DFT (PBEsol) run on BeCdGe2P4 in I-4 finished: electron effective mass m* = 0.25 mₑ
rVV10 run on C22F14 in P21/c, no. 14, -3% biaxial strain in the (010) plane finished: directional harmonic mean hole mass ⟨1/m_h*⟩⁻¹ = 3.139 mₑ, ΔE vs. the undeformed cell = 2.087 meV atom⁻¹, mean biaxial stress (tension positive) = -1.042 GPa